| formula | space group | method | remark | calculated band gap Eg [eV] |
|---|---|---|---|---|
| holmium pyrogermanate | C2/m | HSE06 | 4f levels left out | 5.8 |
| La₂CsPS₂ | P6₃/mmc | HSE06 | - | 1.7 |
| Y₃Si₂ | P4/mbm | r2SCAN | - | 0.0 |
| gallium antimonate | P2₁2₁2 | G0W0 with spin-orbit coupling | - | 4.0 |